Calculated properties

Crystal & Space group & System & Functional & Result \\
\hline
gaseous tris(N,N'-diisopropylformamidinato)indium (In(iPr-fmd)3) & - & C atom (bonded to H, N and 2 C; one of 6 alike), isolated gas-phase molecule & r2SCAN+rVV10 & C–H bond length 1.10 Å; C–N bond length 1.45 Å; smallest bond length d(C–C) 1.52 Å; upper end of the C–C bond-length range 1.53 Å \\
beta-Si3N4 & P63/m & O on N's site next to a vacancy of N, charge -1, spin 1/2, on the N site with 3 Si at a mean 1.73 Å and the N site with 3 Si at a mean 1.74 Å, about Cs symmetry & PBEsol on HSE06 geometries & total spin population on the N atoms 0.26 electrons; total spin population on the O atoms 0.03 electrons; total spin population on the Si atoms 0.71 electrons \\